When polar orthorhombic (Pca21) HfO2 with Sn on 6.25% of the cation sites ((001) film at 0% biaxial strain, one quasi-random Hf30Sn2O64 cell) is calculated with r²SCAN+rVV10, the average Bader charge of Sn is 2.60 e, the average Bader charge of Hf is 2.73 e and the average Bader charge of O is -1.36 e. We ran r²SCAN+rVV10 on Sn-doped polar orthorhombic Hf₀.₅Zr₀.₅O₂ (Pca2₁) with Sn on 6.25% of cation sites (in-plane cell vectors of the polar phase's (111) plane scaled by +2% biaxial strain, own orientation of lowest energy, one special quasi-random Hf₁₅Zr₁₅Sn₂O₆₄ cell) and found that its average Bader charge of Sn is 2.58 e, its average Bader charge of Hf is 2.73 e, its average Bader charge of Zr is 2.69 e and its average Bader charge of O is -1.35 e.